Calculated properties

ordered Cs$_{0.5}$K$_{1.5}$Ag$_{2}$TiTe$_{4}$ [Amm2] | PET-OMat-S+D3(BJ) (machine-learned potential) | S-wave velocity of the polycrystalline material: 1.362 km s⁻¹ | Debye temperature derived from elastic moduli: 143.0 K